Calculated properties

r2SCAN+rVV10 predicts that one Kr atom in amorphous SiO2 with one OH group to six Si (modelled as Si36O75H6) (remark: not checked against measurements; the glass is a bond-switching model) has a gas permeation barrier, taken as the maximum insertion energy along the easiest path through the glass with respect to the free gas (median of 5 supercells) of 1.34 eV, a ZPE-corrected Ea for permeation (energy maximum on the lowest-barrier route through the amorphous solid, relative to the free gaseous permeant, median of 5 cells) of 1.35 eV, a median diffusion barrier over 5 cells (highest point on the lowest-barrier path through the glass, relative to the lowest-energy site) of 1.67 eV and an activation energy for diffusion with ZPE correction (peak of the most favourable route through the glass, measured from the lowest-energy site, median across 5 cells) of 1.68 eV.
harmonic transition-state theory on rev-vdW-DF2 gives the reaction Ru(EtCp)(dmpd)* → Ru(EtCp)* + dmpd* on Ru(0001) precovered with 0.6 (EtCp) per nm² (1.59 nm² cell, dmpd: 2,4-dimethylpentadienyl) (remark: this method missed its lab check on clean surfaces' barriers; any barrier to entering the layer is left out; only an estimate, as no saddle converged; may be too fast, as any rise to the separated fragments isn't counted) a log₁₀ of the reaction probability per gas-surface collision at 300 °C, without blocking by the layer of 0.0.
HSE06 ΔSCF on r2SCAN geometries predicts that a Zn atom (with a share of the trapped electrons; neighbours O at 1.94, 2.01 and 2.03 Å; nearest metal In at 2.53 Å; 4.33 Å from the defect) at interstitial H (charge -1; as a hydroxyl; nearest metals Zn at 2.6 Å, In at 2.7 Å, In at 2.7 Å, Zn at 2.9 Å and In at 2.9 Å) in amorphous In-Ga-Zn oxide (In:Ga:Zn = 2:1:2) (remark: not checked against measurements; a learned potential made the glass; it may ionize in a larger cell; metals trap two of the electrons, and in HSE06 such forms are almost never as stable as charge +1; without the cell's charged background, about 0.2 eV higher per unit of positive charge) has a core-electron binding energy shift ΔCEBE of Zn 2p from the Zn mean in the defect-free film of -0.69 eV.
RPBE on rescaled rev-vdW-DF2 geometries predicts that Al in place of one W atom 2.2 Å below the W(110) surface (remark: the same calculation in rev-vdW-DF2 missed its lab check on pure metals) has an E_f(Al_W) with respect to solid Al and W of 0.21 eV and a segregation energy E_seg with respect to the same type of site at a depth of 4.4 Å (negative if this site is favoured) of 0.14 eV.